{"formula": "monoclinic HfO2", "case": "Mo_i, charge +1, spin 1/2, about C1 symmetry, nucleus: Mo with 6 O at 2.10 to 2.23 Å and 3 Hf at 2.58 to 2.70 Å, part of the defect and with the most spin", "xc": "DFT-HSE06", "remark": "not checked against measurements", "molybdenum-95 NQCC [MHz]": 5.13, "ηQ": 0.74}